Computed values

| Formula | Space group | System | measured | Method | Remark | Calculated band gap Eg [eV] |
|---|---|---|---|---|---|---|
| CrMnAs2 | Pmn2_1 | - | - | HSE12 | - | 0.0 |
| Ti2ON | P-62m | 2 + 2 superlattice | - | DFT (PBEsol) | - | 0.0 |
| Pd2AgAl | P4/mmm | - | - | hybrid DFT (HSE06) | - | 0.0 |
| CaCdSi2O6 | P4/mmm | 1 + 1 superlattice | - | RS-DDH | - | 5.1 |
| Sr2Ag2Pd2ZnGe3 | P-4m2 | 1 + 1 superlattice | - | DFT-LDA | - | 0.0 |
| BaSr2TeSeS | P1 | 2 + 2 superlattice | - | hybrid DFT (HSE06) | - | 2.7 |
| B2 IrAl | Pm-3m | - | - | SCAN | - | 0.0 |
| WPt4 | I4/m | - | - | DFT (r2SCAN) | - | 0.0 |
| CrCoSi | P6_3/mmc | - | - | DFT-LDA | - | 0.0 |
| zinc-blende GaN | F-43m | - | band gap = 3.23 eV (zincblende, 298 K) | DFT (PBEsol) | - | 1.7 |
| Hf4C | Pm-3m | - | - | hybrid DFT (HSE06) | - | 0.0 |
| TiCdMg2 | P4/mmm | - | - | PBEsol+DMFT | - | 0.0 |
| ordered Hf0.25Zr0.25Ti0.5Se0.5Te1.5 | Pm | 1 + 1 superlattice | - | DFT-LDA | - | 0.0 |
| RhAuCd2In2 | P4/mmm | 4 + 4 superlattice | - | hybrid DFT (HSE06) | - | 0.0 |
| TiCu2Al | P4/mmm | - | - | DFT (PBEsol) | - | 0.0 |
| InSeH | Pm | - | - | HSE06+D3 | - | 2.3 |
| TaRhAu | I4mm | - | - | DFT (r2SCAN) | - | 0.0 |
| ScAgCuGa | F-43m | - | - | DFT-LDA | - | 0.0 |
| Pb2Bi2S5 | - | 2D sheet, two layers, parallel, S over Bi | - | hybrid DFT (HSE06) | - | 1.4 |
| La2NiCuAs2 | P-6m2 | - | - | hybrid DFT (HSE06) | - | 0.0 |
| CaMgZn2O2S2 | P3m1 | 1 + 1 superlattice | - | sX-LDA | - | 2.7 |
| Sc4Mn2Fe2Si3Ge | Pm | 2 + 2 superlattice | - | hybrid DFT (HSE06) | - | 0.0 |
| BaSrFeRuO6 | F-43m | 1 + 1 superlattice | - | DFT (r2SCAN) | not the ground state | 0.2 |
| ordered TiZn0.5Cd0.5Mg2 | P4/mmm | 2 + 2 superlattice | - | hybrid DFT (HSE06) | - | 0.0 |